Calculations on Cu1 Se1 Te2 Th1 Tl1 (Cmcm) with r²SCAN+rVV10 yield a ρ of 7.77 g cm⁻³ and a cohesive energy of 4.41 eV per atom.